CdTe₃Zn₂ (Cc) | r2SCAN+rVV10 | mean Bader basin volume (Cd) 24.0 Å³ | mean Bader basin volume (Zn) 17.0 Å³ | mean Bader basin volume (Te) 40.9 Å³
La₂Rh₂Sb (P4/mbm) | r²SCAN | states at the Fermi level 0.65 per eV per atom
NaBiWO4(SeO4) (I-4) | HSE06 | calculated band gap 5.1 eV
RbLi2SbI6 (R-3) | r2SCAN shifted to the HSE06 gap with spin–orbit coupling | onset of direct absorption at 1 per μm 3.06 eV | calculated onset above band gap 0.11 eV | onset of direct absorption at 10 per μm 3.06 eV | direct absorption at 589 nm 0.00 per μm | efficiency of an ideal solar cell 0.5 μm thick by direct absorption 3.7 %
AlFeO₆Sr₂ (P4/mmm) | r2SCAN+U | field gradient Vzz (Sr) -0.16 ×10²¹ V/m² | field gradient's asymmetry (Sr) 0.00 | quadrupole coupling size (Sr) 1.14 MHz | highest NQR line (Sr) 0.191 MHz | field gradient Vzz (Fe) -3.20 ×10²¹ V/m² | field gradient's asymmetry (Fe) 0.00
F₆Fr₂LuRb (Fm-3m) | r²SCAN | formation energy -3.5 eV/atom
Li2Ag2HgF6 (C2/m) | r²SCAN | mean electron effective mass 0.53 m_e
AlBa₃Ge₃ (Imm2) | r²SCAN | field gradient Vzz (Al) -0.76 ×10²¹ V/m² | field gradient's asymmetry (Al) 0.98 | quadrupole coupling size (Al) 2.68 MHz | highest NQR line (Al) 0.712 MHz
MgPd₃Sn₃ (R-3) | r²SCAN | quadrupole coupling size (Pd) 27.1 MHz | highest NQR line (Pd) 8.10 MHz | field gradient Vzz (Sn) -14.4 ×10²¹ V/m² | field gradient's asymmetry (Sn) 0.55
Cu₂GaSc₆ (Immm) | r²SCAN | electrons per atom (filled shells, Ga 4p) 3.0 | band centre from the Fermi level (filled shells, Ga 4p) -2.04 eV
Mg3Pt2Zn4 (P-3m1) | r²SCAN | formation energy -0.4 eV/atom
AuI₄K (P2₁/c) | r2SCAN+rVV10 shifted to the HSE06 gap | calculated onset above band gap 0.30 eV | onset of direct absorption at 10 per μm 1.51 eV | direct absorption at 589 nm 30 per μm | efficiency of an ideal solar cell 0.5 μm thick by direct absorption 23.6 %
DySe2 (P4/nmm) | r²SCAN | interband ε2 (3 eV) 2.1 | interband ε2 (5 eV) 12
MgO₁₂P₃Ti₂ (R-3c) | r2SCAN+U | mean Bader basin volume (Mg) 5.2 Å³ | mean Bader basin volume (Ti) 7.4 Å³ | mean Bader basin volume (P) 2.8 Å³ | mean Bader basin volume (O) 15.7 Å³
Ga₄HfRh (Cmcm) | r²SCAN | mean interband ε2 from 800 to 2500 nm 38
C22H10Br2F4 (P-1) | r2SCAN+rVV10 | bulk modulus 12 GPa
AuSr (Pnma) | r²SCAN | mean Bader basin volume (Sr) 21.1 Å³ | mean Bader basin volume (Au) 37.6 Å³
Ag₃PtSr₃ (C2/m) | r²SCAN | plasma frequency 3.28 eV | rms Fermi velocity 5.31 ×10⁵ m/s | resistivity times mean free path 26.1 ×10⁻¹⁶ Ω m² | lowest plasma frequency 2.92 eV | highest plasma frequency 3.73 eV | resistivity times mean free path along best axis 21.2 ×10⁻¹⁶ Ω m²
BaIn₂Sn₉ (R-3m) | r²SCAN | colour CIELAB (L*) 88 | colour CIELAB (a*) 1 | colour CIELAB (b*) -3 | colour CIELAB (C*) 3
ZrFe4P12 (Im-3) | r²SCAN | elastic constant (C11) 366 GPa | elastic constant (C12) 73.7 GPa | elastic constant (C44) 127 GPa
F₆SrV (P-1) | r2SCAN+U | gap slope with pressure -11.9 meV/GPa | calculated gap slope with log volume 0.59 eV | calculated least direct gap slope with log volume 0.54 eV | log moment slope with log volume 0.03 | hydrostatic bulk modulus 49.5 GPa
CaRh6SbAs3 (P-6m2) | r²SCAN | states at Fermi level with spin-orbit coupling 0.49 per eV per atom
GeSSb₄Te₆ (P-3m1) | r2SCAN+rVV10 | distance to the next valence band 0.35 eV
C₁₅H₁₆N₂O₅ (P2₁) | r2SCAN+rVV10 shifted to the HSE06 gap | refractive index at 589 nm (along b) 1.60 | refractive index at 589 nm (nearly perpendicular to the bc plane) 1.85 | refractive index at 589 nm (at 4° from c) 2.01
Hf5Mn4Rh (P4/mmm) | r²SCAN | plasma frequency 2.81 eV | rms Fermi velocity 2.57 ×10⁵ m/s | resistivity times mean free path 17.7 ×10⁻¹⁶ Ω m² | lowest plasma frequency 1.27 eV | highest plasma frequency 3.32 eV | resistivity times mean free path along best axis 12.7 ×10⁻¹⁶ Ω m²
KBiCu2S3 (P-1) | r²SCAN | gap slope with pressure -14.7 meV/GPa | calculated gap slope with log volume 0.50 eV | calculated least direct gap slope with log volume 0.50 eV | hydrostatic bulk modulus 33.7 GPa
ZrIn2Al (P4/mmm) | r²SCAN | quadrupole coupling size (In) 177 MHz | highest NQR line (In) 29.5 MHz | field gradient Vzz (Al) 2.82 ×10²¹ V/m² | field gradient's asymmetry (Al) 0.00 | quadrupole coupling size (Al) 10.0 MHz | highest NQR line (Al) 3.00 MHz
Y2Rh5ZnGa2 (P4/mbm) | r²SCAN | resistivity times mean free path along worst axis 23.9 ×10⁻¹⁶ Ω m²
half-Heusler BiPtSc | r²SCAN | mean Bader basin volume (Sc) 11.8 Å³ | mean Bader basin volume (Pt) 27.8 Å³ | mean Bader basin volume (Bi) 28.6 Å³
Au5Ga2Sn2 (C2/m) | r²SCAN | field gradient Vzz (Ga) -3.93 ×10²¹ V/m² | field gradient's asymmetry (Ga) 0.09 | quadrupole coupling size (Ga) 16.2 MHz | highest NQR line (Ga) 8.13 MHz | field gradient Vzz (Sn) 6.16 ×10²¹ V/m² | field gradient's asymmetry (Sn) 0.72
Cr₂Mo₃V₄ (C2/m) | r²SCAN | electrons per atom (filled shells, V 3d) 3.9 | band centre from the Fermi level (filled shells, V 3d) -1.63 eV | electrons per atom (filled shells, Mo 4d) 5.3 | band centre from the Fermi level (filled shells, Mo 4d) -2.43 eV | electrons per atom (filled shells, Cr 3d) 5.2 | band centre from the Fermi level (filled shells, Cr 3d) -1.73 eV
Ag3AsS4 (P-43n) | r²SCAN | band centre from the valence band top (filled shells, S 3p) -3.60 eV